Task: estimate the PBEsol ΔSCF on r²SCAN+rVV10 geometries result for a Hf atom (in Cl3Hf; bonded to 3 Cl, and to 3 O of the surface) of reacted HfCl4 (split into Cl3Hf (on Hf and O) and Cl (on Hf)) on hydroxylated monoclinic HfO$_{2}$($\bar{1}$11) surface (2.3 terminal OH/nm², 2.3 bridging OH/nm²) (adsorbed at a surface density of 0.76 × 10¹⁴ per cm²) (remark: not checked against measurements; other products may be lower; less sure for a transition metal in a compound).
Answer: XPS chemical shift of Hf 4f7/2 vs. Hf bonded to 4 Cl in HfCl$_{4}$(g) -2.37 eV

Task: estimate the r2SCAN meta-GGA result for a Ni atom occupying a Si lattice site (Ni$_{Si}$) in hexagonal VSi$_{2}$ (P6$_{2}$22).
Answer: relaxation volume in a 243-site supercell 0.0 Å3, minimum interatomic distance between the defect atom and Si 2.37 Å and Bader charge of the Ni defect atom -0.52 e